hydroxylated (001)-oriented monoclinic HfO2 surface with 7.6 × 10¹⁴ bridging OH/cm², band of the antisymmetric Hf-O stretch of O bonded to three Hf (the 2nd highest in wavenumber of 3 such; one mode per cell) at the reacting site after the step O-H* + O-HfCl3* → (O)2HfCl2* + HCl (earlier: HfCl4 binds at O-H and loses Cl as HCl; one surface proton had also moved), 1.1 nm² supercell
functional: PBEsol
remark: such values missed their lab check in r2SCAN+rVV10; the product may have lower forms
harmonic normal-mode frequency: 623 cm^-1

bare Ir(111), band of the symmetric Mo-F stretch of F bonded to Ir and Mo (mixed with the skeletal bend at Mo bonded to five F and Ir; the higher in wavenumber of 2 such; one mode per cell) at the reacting site after the step MoF6 → MoF5* + F*, 1.0 nm² cell
functional: rev-vdW-DF2
remark: such values missed their lab check in r2SCAN+rVV10; the product may have lower forms
harmonic normal-mode frequency: 345 cm^-1

OH-terminated α-cristobalite SiO2(101) with 4.9 single Si-OH groups per nm², band of the bend of CH bonded to two C and Mg (the 3rd highest in wavenumber of 4 such; 2 modes per cell) at the reacting site after the step O-SiMe3* + MgCp2 → O-Mg(C5H5)* + Si(C5H5)Me3 (earlier: SiMe3(NMe2) binds at O-H and loses NMe2 as HNMe2), 1.6 nm² supercell
functional: r2SCAN+rVV10
remark: such values missed their lab check in r2SCAN+rVV10; the product may have lower forms
intensity-weighted average harmonic wavenumber: 879 cm^-1

Ru(0001) (clean), band of the symmetric Ru-C stretch of CH3 bonded to three Ru (one mode per cell) at the reacting site after the step NMe2* → NMe* + CH3* (earlier: NMe2 is adsorbed alone), 1.0 nm² supercell
functional: r2SCAN+rVV10
remark: such values missed their lab check in r2SCAN+rVV10; the product may have lower forms
harmonic normal-mode frequency: 388 cm^-1
harmonic vibrational frequency upon H-to-D isotopic substitution: 362 cm^-1

amorphous InGaZnO4 with 6.9 OH per nm², band of the symmetric Si-Cl stretch of Cl bonded to Si (mixed with the skeletal bend at Si bonded to two Cl, O and Si; the 3rd highest in wavenumber of 3 such; one mode per cell) at the reacting site before the step O-Si(SiCl3)Cl2* + H2O → O-Si(SiCl3)Cl(OH)* + HCl (earlier: Si2Cl6 binds at O-H and loses Cl as HCl; SiCl3 = trichlorosilyl), 1.2 nm² cell
functional: r2SCAN+rVV10
remark: such values missed their lab check in r2SCAN+rVV10; one small patch, and a learned potential made the glass
harmonic normal-mode frequency: 368 cm^-1
harmonic vibrational frequency upon H-to-D isotopic substitution: 366 cm^-1

bare Mo(110), band of the antisymmetric deformation of CH3 bonded to Mo and Si (mixed with the umbrella of CH3 bonded to Mo and Si; the lower in wavenumber of 2 such; one mode per cell) at the reacting site after the step SiHMe3 → SiMe3* + H*, 1.1 nm² cell
functional: r2SCAN+rVV10
remark: such values missed their lab check in r2SCAN+rVV10; the product may have lower forms
harmonic normal-mode frequency: 1301 cm^-1
harmonic vibrational frequency upon H-to-D isotopic substitution: 939 cm^-1

β-Si3N4(0001) covered with NH2 (6.0 nm⁻²) and NH (6.0 nm⁻²), gain peak (mostly the antisymmetric deformation of CH3 bonded to Si) in the infrared difference spectrum (after less before, reacting groups only, field normal to the surface, 20 cm-1 line width) of the step N-H* + SiMe3Cl → N-SiMe3* + HCl, 1.5 nm² supercell
functional: r2SCAN+rVV10
remark: such values missed their lab check in r2SCAN+rVV10; the product may have lower forms
harmonic normal-mode frequency: 1461 cm^-1

cubic Y2O3 [Ia-3], N on O's site next to Si on Y's site, charge +1, C1 symmetry, local vibrational mode: the highest of 5, shared by the defect's Si and N
functional: RPBE at r2SCAN's lattice
remark: its lab check passed, but had no case like this
mode frequency (harmonic): 752 cm^-1

ordered Hf0.5Zr0.5O2 [Pc, no. 7], W–H defect pair (W_Hf–H_i), polar orthorhombic phase, Hf and Zr in alternate (001) planes, charge -1, C1 symmetry, local vibrational mode: the highest of 3, mainly a stretch of W-H
functional: PBEsol at r2SCAN's lattice
mode frequency (harmonic): 1842 cm^-1

diamond (carbon), C–C defect pair (C_i–C_i), charge -1, C1 symmetry, further mode above the host's phonon bands: the 2nd highest of 3, largest on a C with 4 C as neighbours
functional: r²SCAN
mode frequency (harmonic): 1478 cm^-1

W(110) (clean), band of the Mo-O stretch of O bonded to Mo and W (mixed with the W-O stretch of O bonded to Mo and W; one mode per cell) at the reacting site before the step MoO2Cl* → MoO2* + Cl* (earlier: MoO2Cl2 dissociates at its bond to Cl), 1.1 nm² supercell
functional: r2SCAN+rVV10
remark: such values missed their lab check in r2SCAN+rVV10; other bonds also changed, which the equation doesn't show
harmonic normal-mode frequency: 650 cm^-1

otherwise H-terminated Si(110), gain peak (mostly the symmetric C-H stretch of CH3 bonded to Si) in the infrared difference spectrum (after less before, reacting groups only, field normal to the surface, 20 cm-1 line width) of the step Ga(CH3)3(g) → Ga(CH3)2* + CH3* (at two bonded surface atoms (bare Si and bare Si)), 1.3 nm² supercell
functional: r2SCAN+rVV10
remark: the product may have lower forms
harmonic normal-mode frequency: 3005 cm^-1

magnesium oxide [Fm-3m, no. 225], B–Sc defect pair (B_Mg–Sc_Mg), charge +2, Cs symmetry, local vibrational mode: the 3rd highest of 4, mostly of atoms other than the defect's B
functional: PBEsol at r2SCAN's lattice
remark: its lab check passed, but had no case like this
mode frequency (harmonic): 842 cm^-1

hydroxylated α-Al2O3(0001) with a bridging OH density of 15.3 nm⁻², band of the C-C stretch of CH3 bonded to C (mixed with the bend of OH bonded to two Al; twist of CH2 bonded to C and Ru; the higher in wavenumber of 2 such; one mode per cell) at the reacting site after the step Ru(dmbd)(CO)3 → Ru(dmbd)(CO)2* + CO (dmbd = 2,3-dimethylbutadiene), 1.4 nm² supercell
functional: r2SCAN+rVV10
remark: such values missed their lab check in r2SCAN+rVV10; the product may have lower forms
harmonic normal-mode frequency: 925 cm^-1